Simulation summary

Q: What does phonons alone in r²SCAN, at 300 K give for Rh<sub>2</sub>IrZnAl<sub>2</sub> [#164]?
A: The mean free path of electrons at 300 K in r2SCAN is 56.7 nm.

Q: What does phonons alone in r²SCAN, at 300 K give for Zr<sub>2</sub>S [#194]?
A: The mean free path of electrons at 300 K in r2SCAN is 5.5 nm.

Q: What does phonons alone in r²SCAN, at 300 K give for SrPd<sub>3</sub>Tl<sub>2</sub> [#183]?
A: The mean free path of electrons at 300 K in r2SCAN is 22.4 nm.

Task: estimate the phonons alone in r²SCAN, at 300 K result for CsBaAu<sub>4</sub> [#191].
Answer: mean free path of electrons at 300 K in r2SCAN 12.9 nm

Q: What does phonons alone in r²SCAN, at 300 K give for LaNi<sub>2</sub>Al<sub>4</sub>Si [#71]?
A: The mean free path of electrons at 300 K in r2SCAN is 9.8 nm.

Task: estimate the phonons alone in r²SCAN, at 300 K result for BaAl<sub>2</sub> [#191].
Answer: mean free path of electrons at 300 K in r2SCAN 5.2 nm

Q: What does phonons alone in r²SCAN, at 300 K give for MgRhH [#51]?
A: The mean free path of electrons at 300 K in r2SCAN is 14.9 nm.

Q: What does phonons alone in r²SCAN, at 300 K give for V<sub>2</sub>AuC [#194]?
A: The mean free path of electrons at 300 K in r2SCAN is 7.5 nm.

Task: estimate the phonons alone in r²SCAN, at 300 K result for ScPtCd [#107].
Answer: mean free path of electrons at 300 K in r2SCAN 6.4 nm

Q: What does phonons alone in r²SCAN, at 300 K give for CaCuGa [#44]?
A: The mean free path of electrons at 300 K in r2SCAN is 8.6 nm.

Task: estimate the phonons alone in r²SCAN, at 300 K result for ZrBe<sub>2</sub>H<sub>2</sub> [#164].
Answer: mean free path of electrons at 300 K in r2SCAN 66.3 nm

Q: What does phonons alone in r²SCAN, at 300 K give for MgNi<sub>3</sub>In<sub>2</sub> [#191]?
A: The mean free path of electrons at 300 K in r2SCAN is 11.3 nm.

Q: What does phonons alone in r²SCAN, at 300 K give for Y<sub>2</sub>SnSbTe<sub>2</sub> [#115]?
A: The mean free path of electrons at 300 K in r2SCAN is 6.2 nm.

Task: estimate the phonons alone in r²SCAN, at 300 K result for IrCuBe<sub>2</sub> [#123].
Answer: mean free path of electrons at 300 K in r2SCAN 15.2 nm

Task: estimate the phonons alone in r²SCAN, at 300 K result for Hf<sub>4</sub>GaAlC<sub>2</sub> [#187].
Answer: mean free path of electrons at 300 K in r2SCAN 10.2 nm

Task: estimate the phonons alone in r²SCAN, at 300 K result for SrPt<sub>2</sub>Zn<sub>2</sub> [#139].
Answer: mean free path of electrons at 300 K in r2SCAN 13.9 nm

Q: What does phonons alone in r²SCAN, at 300 K give for Cu<sub>2</sub>Al<sub>3</sub> [#164]?
A: The mean free path of electrons at 300 K in r2SCAN is 22.6 nm.

Task: estimate the phonons alone in r²SCAN, at 300 K result for Ni2Zn3 [P4/m].
Answer: mean free path of electrons at 300 K in r2SCAN 15.1 nm

Task: estimate the phonons alone in r²SCAN, at 300 K result for D022 TaPt<sub>3</sub> [#139].
Answer: mean free path of electrons at 300 K in r2SCAN 12.8 nm

Q: What does phonons alone in r²SCAN, at 300 K give for CaRhIn<sub>5</sub> [#123]?
A: The mean free path of electrons at 300 K in r2SCAN is 11.4 nm.

Task: estimate the phonons alone in r²SCAN, at 300 K result for ThCoBN [P4/nmm].
Answer: mean free path of electrons at 300 K in r2SCAN 7.5 nm

Q: What does phonons alone in r²SCAN, at 300 K give for Ti<sub>4</sub>RhAg [#123]?
A: The mean free path of electrons at 300 K in r2SCAN is 7.5 nm.

Q: What does phonons alone in r²SCAN, at 300 K give for HoScB<sub>4</sub> [#47]?
A: The mean free path of electrons at 300 K in r2SCAN is 9.9 nm.

Task: estimate the phonons alone in r²SCAN, at 300 K result for Ti<sub>4</sub>GeSiN<sub>2</sub> [#187].
Answer: mean free path of electrons at 300 K in r2SCAN 6.9 nm